With DFT (r2SCAN), we obtain for the (0001) surface of Cr5Al2C3 in R-3m (ending in Cr over C and Cr and, on the other side, ending in Al over Cr and C) a mean surface energy of 2.26 J/m² and a mean tensile surface stress averaged over directions of -0.5 N/m.
With r2SCAN+U, we obtain for the (11-1) surface of Ba2LaMoO6 in C2/m (ending in O over Ba and, on the other side, ending in O over LaMoO2) a mean surface energy of 0.80 J/m², a filled surface states above valence top of 0.26 eV and a mean tensile surface stress averaged over directions of 0.6 N/m.
With DFT (r2SCAN), we obtain for the (001) surface of SmCoIn5 in P4/mmm (ending in 2 In over Co and, on the other side, ending in SmIn over 2 In) a mean surface energy of 0.91 J/m² and a mean tensile surface stress averaged over directions of 1.5 N/m.
Calculations on a (0001) slab of hexagonal Y8CuAl3 in P6_3mc (Y-terminated, with 3 Y beneath and, on the other side, Y-terminated, with Cu beneath) with DFT (r2SCAN) yield a mean surface energy of 1.20 J/m² and a mean tensile surface stress averaged over directions of 1.0 N/m.
With DFT (r2SCAN), we obtain for a (001) slab of tetragonal ZrCuGa2 in P4/mmm (ZrCu-terminated, with 2 Ga beneath and, on the other side, terminated by 2 Ga, with ZrCu beneath) a mean surface energy of 1.97 J/m² and a mean tensile surface stress averaged over directions of 2.1 N/m.
Calculations on a (010) slab of monoclinic Pt6B in C2/c (terminated by 4 Pt, with 2 Pt beneath and, on the other side, terminated by 2 Pt, with Pt2B beneath) with DFT (r2SCAN) yield a mean surface energy of 1.87 J/m² and a mean tensile surface stress averaged over directions of 1.0 N/m.
With DFT (r2SCAN), we obtain for a (110) slab of orthorhombic CuMnCrO4 in Imma (terminated by a half layer of Cu, with MnCrO2 beneath and, on the other side, terminated by a half layer of Cu, with 2 O beneath) a mean surface energy of 1.19 J/m², an empty surface states below conduction bottom of 0.39 eV and a mean tensile surface stress averaged over directions of -0.5 N/m.
Calculations on a (110) slab of L12 Mn3Rh in Pm-3m (MnRh-terminated, with 2 Mn beneath and, on the other side, terminated by 2 Mn, with MnRh beneath) with DFT (r2SCAN) yield a mean surface energy of 1.98 J/m² and a mean tensile surface stress averaged over directions of 1.1 N/m.